First-principles data

crystal  system  theory  remark  net growth per cycle (GPC) of Mo at 300 °C [atoms/nm²]
thermal ALD of molybdenum films on Mo(110) from Mo(C<sub>6</sub>H<sub>6</sub>)(CO)<sub>3</sub>, with CH<sub>3</sub>OH as the second reactant  doses: 10 Pa for 2 s then 100 Pa for 10 s, with 5 s purges  a mean-field microkinetic model on rev-vdW-DF2 (worse than guessing on published processes)  this model missed its lab check; the model has no sink for the precursor's carbon, so any that stays limits growth; saturation is unsure, as dense layers rebuild the surface; no growth of Mo, with solid C favoured; that may be false, as this functional puts deposition too far uphill  0.00